Compound	Symmetry	Case	Method	Theoretical smallest direct gap [eV]	experiment
Bi2Te3	R-3m	free-standing 2D crystal, 2 ML	r2SCAN+rVV10	0.878	bulk Bi2Te3 (R-3m): smallest direct gap 0.18 eV